Sr3Ca4 [Immm] by r2SCAN -> Bader volume averaged over Sr sites 35.4 Å³, Bader volume averaged over Ca sites 58.6 Å³
Li2CdP4O12 [Pnma] by r2SCAN -> main component Vzz of the EFG tensor at Li -0.104 ×10²¹ V/m², EFG asymmetry (Li) 0.89, magnitude of e²qQ/h at the Li site 0.101 MHz, highest nuclear quadrupole resonance frequency of lithium 0.057 MHz, main component Vzz of the EFG tensor at Cd 7.62 ×10²¹ V/m², EFG asymmetry (Cd) 0.77
La2Ir3AuGa4 [P-4m2] by r2SCAN -> spectral position of the reflectivity minimum 580 nm, reflectance R(λ_dip) 49 %
Tl2ThTeO6 [Fm-3m] by r2SCAN -> main component Vzz of the EFG tensor at Tl 0.00 ×10²¹ V/m², main component Vzz of the EFG tensor at Th 0.00 ×10²¹ V/m², main component Vzz of the EFG tensor at Te 0.00 ×10²¹ V/m², main component Vzz of the EFG tensor at O 10.6 ×10²¹ V/m², EFG asymmetry (O) 0.00, magnitude of e²qQ/h at the O site 6.57 MHz
Zr6PdPt [I4/mmm] by r2SCAN -> E_form -0.46 eV/atom
Hf3Zr3GeSb2 [P-62m] by r2SCAN -> main component Vzz of the EFG tensor at Hf 4.00 ×10²¹ V/m², EFG asymmetry (Hf) 0.04, magnitude of e²qQ/h at the Hf site 326 MHz, highest nuclear quadrupole resonance frequency of hafnium 69.9 MHz, main component Vzz of the EFG tensor at Zr -5.75 ×10²¹ V/m², EFG asymmetry (Zr) 0.79
RbTlUBr6 [P-31c] by r2SCAN+U shifted to the HSE06 gap -> zero-frequency electronic refractive index 1.75, ion-clamped dielectric constant 3.07, refractive index at a wavelength of 589 nm 1.80, birefringence in the long-wavelength limit 0.042, optical anisotropy Δn (589 nm) 0.048, Abbe's number 23
CuMn2Ti3(PO4)6 [P1] by HSE06 -> largest sphere-integrated Mn moment magnitude 4.33 Bohr magnetons, largest sphere-integrated Cu moment magnitude 0.82 Bohr magnetons